{"compound": "AlCl3 on a-SiO2 with 2.1 OSiMe3 and 2.1 OH per nm²", "system": "intact molecule, surface coverage 0.69 nm^-2", "method": "rev-vdW-DF2//r2SCAN+rVV10", "remark": "not checked against measurements; distant slab atoms move, so it may depend on the cell's size; one small patch, and a learned potential made the glass; counts from the monomer, though the vapour can be largely dimers; the surface is metastable, as it has a lower form", "Ead (negative values indicate attraction to the surface) [eV]": -1.47}